- tetragonal BeHg2Zn2Se5 in I-4m2, No. 119: PBEsol compression modulus 61 GPa
- orthorhombic Ba2PdCu in Amm2, No. 38: MACE-MPA-0 (machine-learned potential) compression modulus 20 GPa
- CaPdGa2Ge in I4mm: HSE03 compression modulus 79 GPa
- hexagonal BaPtTe in P-6m2, No. 187: PET-OMat-S (machine-learned potential) compression modulus 54 GPa